Computed values

rev-vdW-DF2 run on SiO2(101) (α-cristobalite, 4.9 single silanols/nm²), band of the O-H stretch of OH bonded to Ru and Si (one mode per cell) at the reacting site before the step O-Ru(C5H5)* + H2O → O-Ru(OH)* + CpH (earlier: RuCp2 binds at O-H and loses Cp as CpH), cell area 1.6 nm² (remark: such values missed their lab check in r2SCAN+rVV10) finished: harmonic wavenumber = 3664 cm-1